Simulation summary

Task: estimate the r2SCAN result for N_O close to the interface of the a-SiO2/a-InGaZnO4 heterostructure, model no. 2 (6.4 Å from interface 1 on the amorphous InGaZnO4 side) (remark: one site in one model; a metastable level in HSE06; the glass itself may hold the carrier; includes a wider rearrangement of the stack; an unsure charge correction; the same calculation in HSE06 missed its lab check).
Answer: trap energy E_T − E_V for the +4/+3 transition, with respect to the a-InGaZnO4 valence band 1.33 eV and trap energy E_T − E_V for the +3/+2 transition, with respect to the a-InGaZnO4 valence band 0.79 eV

Q: What does HSE06 give for O-site N near the a-Al2O3/a-InGaZnO4 interface (2.5 Å from interface 1 on the amorphous InGaZnO4 side) (remark: one site in one model; a metastable level; the glass itself may hold the carrier; includes a wider rearrangement of the stack; this method missed its lab check)?
A: The trap energy E_T − E_V for the +1/0 transition, with respect to the a-InGaZnO4 valence band is 2.11 eV.